Formula & Symmetry & Theory & Real part of the refractive index at 589 nm with the electric field perpendicular to c & Index of refraction along c at a wavelength of 589 nm \\
\hline
BiInF4 & I41/amd & r²SCAN shifted to the HSE06 gap & 2.04 & 2.08 \\